HSE06 predicts that Sr on Hf's site next to Sr on Hf's site in HfO2 (Pca21) (charge 0, spin 1, about C1 symmetry, nucleus: O with 1 O at 2.07 Å and 4 Hf at 2.16 to 2.27 Å, 2.07 Å from the atom with the most spin) (remark: the electron may be partly the host's own) has a p-projected spin magnetization within the atom's PAW sphere of 0.291 electrons. HSE06 gives zinc at the aluminum position paired with germanium at the aluminum position in corundum (aluminium oxide) (charge +1, spin 1/2, about C1 symmetry, nucleus: O with 3 Al at 1.85 to 1.95 Å and 1 Zn at 1.93 Å, 2.7 Å from the atom with the most spin) a p-projected spin magnetization within the atom's PAW sphere of 0.136 electrons.